DFT (PBEsol) gives Al4C2SO (Pm) an E_mix (ref. Al2CO and Al2CS, both R3m) of 22.83 meV atom⁻¹.